At the LAK on r²SCAN geometries level, GaAs (space group F-43m) doped with 3.4×10²⁰ cm⁻³ B occupying 1.56% of the Ga sublattice (periodically repeated neutral dopants, lattice constants fixed at the undoped r2SCAN values, no SOC) (remark: not checked against measurements) shows an energy shift on doping of the lowest component of the split conduction band minimum of -0.078 eV, an unfolding weight of the lowest-energy CBM sublevel of 86 %, a doping-induced shift of the second-lowest level of the split conduction band edge of 0.204 eV and a spectral weight of the second-lowest CBM-derived level of 11 %.

At the TASK on r²SCAN+rVV10 geometries level, MoS2 (2H polytype, P63/mmc) containing 3.7×10²⁰ Ti atoms per cm³ on 2% of its Mo lattice sites (bulk layered structure, periodically repeated neutral impurities, r2SCAN+rVV10 lattice of the pure host, spin-orbit coupling not included) (remark: not checked against measurements; its carriers just fill a band of the ordered array, and might be free in a random alloy) shows an energy shift on doping of the lowest component of the split conduction band minimum of 0.022 eV, an unfolding weight of the lowest-energy CBM sublevel of 89 %, a doping-induced shift of the second-lowest level of the split conduction band edge of 0.066 eV and a spectral weight of the second-lowest CBM-derived level of 7 %.

According to r2SCAN, InAlP2 (P-4m2) with C on 12.5% of the In sites (1.4×10²¹ cm⁻³) (ordered alloy, periodic array of neutral dopants, at the undoped r2SCAN lattice, site symmetry m, no spin-orbit coupling) (remark: not checked against measurements; another form is close in energy, and other methods may prefer it) has a minority-spin energy shift of the lowest split CBM component (doped minus undoped) of -0.734 eV, a spectral weight carried by the lowest level split from the bottom of the conduction band, for minority spin of 15 %, a doping-induced energy shift of the second-lowest CBM sublevel, minority spin of 0.039 eV, a spectral weight of the second-lowest minority-spin level derived from the conduction-band edge of 44 %, an energy shift with doping of the third-lowest level split from the conduction band edge (minority spin) of 0.304 eV and a share of spectral weight in the third-lowest sublevel of the split CBM, minority spin of 8 %.

According to r2SCAN, 4H-SiC (space group P6₃mc) with 0.781% of the C atoms replaced by In (3.8×10²⁰ cm⁻³) (neutral dopant in a periodic supercell, hexagonal site with 4 Si neighbors, undoped r2SCAN lattice parameters, 3m site symmetry, without SOC) (remark: not checked against measurements; another form is close in energy, and other methods may prefer it) has a doping-induced shift of the lowest sublevel of the split conduction band edge (majority spin) of -0.078 eV, a spectral weight of the lowest majority-spin level of the split conduction band minimum of 27 %, a change in energy on doping of the second-lowest component of the split majority-spin conduction band edge of 0.024 eV and a share of spectral weight in the second-lowest sublevel of the split CBM, majority spin of 66 %.

At the LAK on r²SCAN geometries level, the 4H polytype of SiC (P6₃mc) with sulfur substituted for 6.25% of its silicon atoms (3.0×10²¹ dopants per cm³) (uncharged dopants in a regular array, each on a quasi-cubic site next to 4 carbon atoms, r2SCAN lattice as before doping, mirror-only site symmetry, SOC ignored) (remark: not checked against measurements) shows an energy shift on doping of the lowest component of the split conduction band minimum of -0.302 eV, an unfolding weight of the lowest-energy CBM sublevel of 23 %, a doping-induced shift of the second-lowest level of the split conduction band edge of -0.140 eV, a spectral weight of the second-lowest CBM-derived level of 19 %, a 3rd-lowest CBM sublevel shift (doped minus undoped) of -0.085 eV and a spectral weight of the third-lowest CBM-derived level of 24 %.

According to LAK on r²SCAN+rVV10 geometries, WS2 (2H polytype, P63/mmc) containing 3.7×10²⁰ I atoms per cm³ on 1% of its S lattice sites (bulk layered structure, periodically repeated neutral impurities, r2SCAN+rVV10 lattice of the pure host, spin-orbit coupling not included) (remark: not checked against measurements; its carriers are neither clearly free nor bound; the conduction band edge is ill-defined) has a doping-induced shift of the lowest sublevel of the split conduction band edge (majority spin) of -0.158 eV, a spectral weight of the lowest majority-spin level of the split conduction band minimum of 48 %, a change in energy on doping of the second-lowest component of the split majority-spin conduction band edge of 0.020 eV, a share of spectral weight in the second-lowest sublevel of the split CBM, majority spin of 29 %, a majority-spin doping-induced shift of the third-lowest split conduction band edge level of 0.077 eV and a w3 of the split conduction band minimum (majority spin) of 15 %.

At the LAK on r²SCAN geometries level, InSb (F-43m) with O on 6.25% of the Sb sites (9.0×10²⁰ cm⁻³) (periodic array of neutral dopants, at the undoped r2SCAN+rVV10 lattice, no spin-orbit coupling) (remark: not checked against measurements; its carriers are neither clearly free nor bound; the conduction band edge is ill-defined) shows an energy shift on doping of the lowest component of the split conduction band minimum of -1.143 eV, an unfolding weight of the lowest-energy CBM sublevel of 52 %, a doping-induced shift of the second-lowest level of the split conduction band edge of 1.044 eV and a spectral weight of the second-lowest CBM-derived level of 41 %.

According to r2SCAN, Te-substituted AlP (F-43m, P-site dopant fraction 6.25%, dopant concentration 1.5×10²¹ cm⁻³) (periodically repeated neutral dopants, lattice constants fixed at the undoped r2SCAN values, no SOC) (remark: not checked against measurements) has an energy shift on doping of the lowest component of the split conduction band minimum of -0.377 eV, an unfolding weight of the lowest-energy CBM sublevel of 33 %, a doping-induced shift of the second-lowest level of the split conduction band edge of 0.035 eV and a spectral weight of the second-lowest CBM-derived level of 66 %.

At the r2SCAN level, Ia-3 In2O3 with 9.5×10²⁰ Pb atoms/cm³ occupying 3.12% of the In positions (dopants: neutral and periodic, site neighbors: 6 O, lattice: undoped r2SCAN, site symmetry: 2, SOC: off) (remark: not checked against measurements; another form is close in energy, and other methods may prefer it; its carriers are neither clearly free nor bound) shows a doping-induced shift of the lowest sublevel of the split conduction band edge (majority spin) of -0.286 eV, a spectral weight of the lowest majority-spin level of the split conduction band minimum of 87 %, a change in energy on doping of the second-lowest component of the split majority-spin conduction band edge of 1.271 eV and a share of spectral weight in the second-lowest sublevel of the split CBM, majority spin of 12 %.

According to r2SCAN, Mn-substituted SiGe (F-43m, Ge-site dopant fraction 6.25%, dopant concentration 1.5×10²¹ cm⁻³) (long-range-ordered alloy, regularly spaced neutral dopants, constrained to the pristine r2SCAN cell, no SO coupling) (remark: not checked against measurements; its carriers are neither clearly free nor bound) has a minority-spin energy shift of the lowest split CBM component (doped minus undoped) of -0.138 eV, a spectral weight carried by the lowest level split from the bottom of the conduction band, for minority spin of 68 %, a doping-induced energy shift of the second-lowest CBM sublevel, minority spin of 0.659 eV and a spectral weight of the second-lowest minority-spin level derived from the conduction-band edge of 17 %.

At the HSE06 on r²SCAN geometries level, Zn2SnO4 (P4122) with Sb on 6.25% of the Zn sites (1.5×10²¹ cm⁻³) (periodic array of neutral dopants, site beside 4 O, at the undoped r2SCAN lattice, site symmetry 2, no spin-orbit coupling) (remark: not checked against measurements) shows an energy shift on doping of the lowest component of the split conduction band minimum of -2.175 eV, an unfolding weight of the lowest-energy CBM sublevel of 32 %, a doping-induced shift of the second-lowest level of the split conduction band edge of 0.377 eV and a spectral weight of the second-lowest CBM-derived level of 66 %.

According to r2SCAN, Se-substituted AlSb (F-43m, Sb-site dopant fraction 6.25%, dopant concentration 1.1×10²¹ cm⁻³) (ordered neutral dopants, r2SCAN+rVV10 lattice parameters of the pristine host, spin-orbit coupling neglected) (remark: not checked against measurements) has an energy shift on doping of the lowest component of the split conduction band minimum of -0.143 eV, an unfolding weight of the lowest-energy CBM sublevel of 63 %, a doping-induced shift of the second-lowest level of the split conduction band edge of 0.099 eV and a spectral weight of the second-lowest CBM-derived level of 32 %.

At the LAK on r²SCAN geometries level, BAs (F-43m) with Mg on 3.12% of the B sites (1.1×10²¹ cm⁻³) (periodic array of neutral dopants, at the undoped r2SCAN lattice, no spin-orbit coupling) (remark: not checked against measurements) shows an energy shift on doping of the lowest component of the split conduction band minimum of 0.064 eV, an unfolding weight of the lowest-energy CBM sublevel of 87 %, a doping-induced shift of the second-lowest level of the split conduction band edge of 0.124 eV and a spectral weight of the second-lowest CBM-derived level of 8 %.

At the HSE06 on r²SCAN geometries level, the 4H polytype of SiC (P6₃mc) with titanium substituted for 6.25% of its carbon atoms (3.0×10²¹ dopants per cm³) (uncharged dopants in a regular array, each on a quasi-cubic site next to 4 silicon atoms, r2SCAN lattice as before doping, mirror-only site symmetry, SOC ignored) (remark: not checked against measurements; the structure may be peculiar to so small a cell; the conduction band edge is ill-defined) shows an energy shift on doping of the lowest component of the split conduction band minimum of -1.463 eV, an unfolding weight of the lowest-energy CBM sublevel of 9 %, a doping-induced shift of the second-lowest level of the split conduction band edge of -0.170 eV, a spectral weight of the second-lowest CBM-derived level of 24 %, a 3rd-lowest CBM sublevel shift (doped minus undoped) of -0.085 eV and a spectral weight of the third-lowest CBM-derived level of 17 %.

At the LAK on r²SCAN geometries level, GaAs (space group F-43m) doped with 6.9×10²⁰ cm⁻³ Cl occupying 3.12% of the As sublattice (periodically repeated neutral impurities of C2v symmetry, r2SCAN lattice of the pure host, spin-orbit coupling not included) (remark: not checked against measurements) shows an energy shift on doping of the lowest component of the split conduction band minimum of 0.025 eV, an unfolding weight of the lowest-energy CBM sublevel of 75 %, a doping-induced shift of the second-lowest level of the split conduction band edge of 0.164 eV and a spectral weight of the second-lowest CBM-derived level of 7 %.

According to HSE06 on r²SCAN geometries, InP (F-43m) with N on 3.12% of the P sites (6.1×10²⁰ cm⁻³) (periodic array of neutral dopants, at the undoped r2SCAN+rVV10 lattice, no spin-orbit coupling) (remark: not checked against measurements) has an energy shift on doping of the lowest component of the split conduction band minimum of -0.380 eV, an unfolding weight of the lowest-energy CBM sublevel of 75 %, a doping-induced shift of the second-lowest level of the split conduction band edge of 0.567 eV and a spectral weight of the second-lowest CBM-derived level of 19 %.

At the r2SCAN level, heavily fluorine-doped GaN (P63mc, 6.25% of the nitrogen replaced, 2.7×10²¹ dopant atoms/cm³) (dopants neutral and periodically arranged, cell fixed at undoped r2SCAN, Wyckoff site symmetry m, no SOC) (remark: not checked against measurements; another form is close in energy, and other methods may prefer it; the conduction band edge is ill-defined) shows an energy shift on doping of the lowest component of the split conduction band minimum of -1.951 eV, an unfolding weight of the lowest-energy CBM sublevel of 25 %, a doping-induced shift of the second-lowest level of the split conduction band edge of 0.563 eV and a spectral weight of the second-lowest CBM-derived level of 64 %.

According to LAK on r²SCAN geometries, Pmc21 MgZnO2 doped with 2.6×10^21 cm^-3 Ge on Zn sites (12.5% substitution) (ordered (non-random) alloy, ordered array of neutral dopants, undoped-host r2SCAN cell, site point group Cs, SOC off) (remark: not checked against measurements; the host is distorted throughout the cell; another form is close in energy, and other methods may prefer it; the conduction band edge is ill-defined) has an energy shift on doping of the lowest component of the split conduction band minimum of -1.760 eV, an unfolding weight of the lowest-energy CBM sublevel of 37 %, a doping-induced shift of the second-lowest level of the split conduction band edge of 0.894 eV and a spectral weight of the second-lowest CBM-derived level of 55 %.

According to r²SCAN on r²SCAN+rVV10 geometries, 2H-MoTe2 (P63/mmc) with N on 6.25% of the Te sites (1.6×10²¹ cm⁻³) (bulk layered crystal, periodic array of neutral dopants, at the undoped r2SCAN+rVV10 lattice, no spin-orbit coupling) (remark: not checked against measurements) has an energy shift on doping of the lowest component of the split conduction band minimum of 0.147 eV, an unfolding weight of the lowest-energy CBM sublevel of 59 %, a doping-induced shift of the second-lowest level of the split conduction band edge of 0.335 eV and a spectral weight of the second-lowest CBM-derived level of 8 %.

According to LAK on r²SCAN geometries, heavily oxygen-doped germanium (Fd-3m, 3.12% of sites substituted, 1.4×10²¹ cm⁻³) (periodic array of neutral dopants, at the undoped r2SCAN lattice, site symmetry mm2, no spin-orbit coupling, conduction band edge taken at L) (remark: not checked against measurements; the host is distorted throughout the cell; another form is close in energy, and other methods may prefer it; its carriers are neither clearly free nor bound) has an energy shift on doping of the lowest component of the split conduction band minimum of -0.267 eV, an unfolding weight of the lowest-energy CBM sublevel of 20 %, a doping-induced shift of the second-lowest level of the split conduction band edge of 0.154 eV, a spectral weight of the second-lowest CBM-derived level of 39 %, a 3rd-lowest CBM sublevel shift (doped minus undoped) of 0.354 eV and a spectral weight of the third-lowest CBM-derived level of 16 %.

According to LAK on r²SCAN geometries, AlP (F-43m) with Se on 6.25% of the P sites (1.5×10²¹ cm⁻³) (periodic array of neutral dopants, at the undoped r2SCAN lattice, no spin-orbit coupling) (remark: not checked against measurements) has an energy shift on doping of the lowest component of the split conduction band minimum of -0.272 eV, an unfolding weight of the lowest-energy CBM sublevel of 33 %, a doping-induced shift of the second-lowest level of the split conduction band edge of 0.028 eV and a spectral weight of the second-lowest CBM-derived level of 67 %.

At the TASK on r²SCAN geometries level, heavily fluorine-doped GaN (P63mc, 2.78% of the nitrogen replaced, 1.2×10²¹ dopant atoms/cm³) (dopants neutral and periodically arranged, cell fixed at undoped r2SCAN, Wyckoff site symmetry m, no SOC) (remark: not checked against measurements; another form is close in energy, and other methods may prefer it; the conduction band edge is ill-defined) shows an energy shift on doping of the lowest component of the split conduction band minimum of -1.991 eV, an unfolding weight of the lowest-energy CBM sublevel of 18 %, a doping-induced shift of the second-lowest level of the split conduction band edge of 0.345 eV and a spectral weight of the second-lowest CBM-derived level of 78 %.

At the LAK on r²SCAN geometries level, In-substituted diamond (Fd-3m, In/(In+C) = 3.12%, In content 5.5×10²¹ cm⁻³) (periodically repeated neutral dopants, lattice constants fixed at the undoped r2SCAN values, no SOC) (remark: not checked against measurements; its carriers are neither clearly free nor bound) shows an energy shift on doping of the lowest component of the split conduction band minimum of 0.166 eV, an unfolding weight of the lowest-energy CBM sublevel of 73 %, a doping-induced shift of the second-lowest level of the split conduction band edge of 1.094 eV and a spectral weight of the second-lowest CBM-derived level of 11 %.

At the HSE06 on r²SCAN geometries level, c-SrTiO3:Ce (Pm-3m) with Ce_Ti on 12.5% of Ti sites, 2.1×10²¹ cm⁻³ (periodically repeated neutral dopants, lattice constants fixed at the undoped r2SCAN values, no SOC) (remark: not checked against measurements; forms that distort the whole host were lower) shows an energy shift on doping of the lowest component of the split conduction band minimum of 0.088 eV, an unfolding weight of the lowest-energy CBM sublevel of 67 %, a doping-induced shift of the second-lowest level of the split conduction band edge of 0.721 eV and a spectral weight of the second-lowest CBM-derived level of 29 %.

At the HSE06 on r²SCAN geometries level, cubic SrTiO3 (Pm-3m) with Mo on 12.5% of the Ti sites (2.1×10²¹ cm⁻³) (periodic array of neutral dopants, at the undoped r2SCAN lattice, no spin-orbit coupling) (remark: not checked against measurements; its carriers are neither clearly free nor bound; the conduction band edge is ill-defined) shows a doping-induced shift of the lowest sublevel of the split conduction band edge (majority spin) of -1.524 eV, a spectral weight of the lowest majority-spin level of the split conduction band minimum of 14 %, a change in energy on doping of the second-lowest component of the split majority-spin conduction band edge of -1.266 eV, a share of spectral weight in the second-lowest sublevel of the split CBM, majority spin of 15 %, a majority-spin doping-induced shift of the third-lowest split conduction band edge level of -0.788 eV and a w3 of the split conduction band minimum (majority spin) of 18 %.

According to r2SCAN, heavily beryllium-doped germanium (Fd-3m, 3.12% of sites substituted, 1.4×10²¹ cm⁻³) (neutral dopants in a periodic supercell, undoped r2SCAN lattice parameters, without SOC, CBM taken at L) (remark: not checked against measurements) has an energy shift on doping of the lowest component of the split conduction band minimum of 0.113 eV, an unfolding weight of the lowest-energy CBM sublevel of 74 %, a doping-induced shift of the second-lowest level of the split conduction band edge of 0.471 eV and a spectral weight of the second-lowest CBM-derived level of 20 %.

At the TASK on r²SCAN+rVV10 geometries level, 2H-MoS2 (P63/mmc) with Zr on 4.17% of the Mo sites (7.7×10²⁰ cm⁻³) (bulk layered crystal, periodic array of neutral dopants, at the undoped r2SCAN+rVV10 lattice, no spin-orbit coupling) (remark: not checked against measurements; its carriers just fill a band of the ordered array, and might be free in a random alloy) shows an energy shift on doping of the lowest component of the split conduction band minimum of -0.042 eV, an unfolding weight of the lowest-energy CBM sublevel of 21 %, a doping-induced shift of the second-lowest level of the split conduction band edge of 0.051 eV and a spectral weight of the second-lowest CBM-derived level of 71 %.

According to TASK on r²SCAN geometries, Pmc21 MgZnO2 doped with 2.6×10^21 cm^-3 W on Mg sites (12.5% substitution) (long-range-ordered alloy, regularly spaced neutral dopants, constrained to the pristine r2SCAN cell, no SO coupling) (remark: not checked against measurements; the host is distorted throughout the cell; the conduction band edge is ill-defined) has a minority-spin energy shift of the lowest split CBM component (doped minus undoped) of -1.715 eV, a spectral weight carried by the lowest level split from the bottom of the conduction band, for minority spin of 40 %, a doping-induced energy shift of the second-lowest CBM sublevel, minority spin of 0.895 eV and a spectral weight of the second-lowest minority-spin level derived from the conduction-band edge of 49 %.

At the HSE06 on r²SCAN+rVV10 geometries level, MoS2 (2H polytype, P63/mmc) containing 7.7×10²⁰ Te atoms per cm³ on 2.08% of its S lattice sites (bulk layered structure, periodically repeated neutral impurities, r2SCAN+rVV10 lattice of the pure host, spin-orbit coupling not included) (remark: not checked against measurements) shows an energy shift on doping of the lowest component of the split conduction band minimum of -0.047 eV, an unfolding weight of the lowest-energy CBM sublevel of 80 %, a doping-induced shift of the second-lowest level of the split conduction band edge of 0.042 eV and a spectral weight of the second-lowest CBM-derived level of 17 %.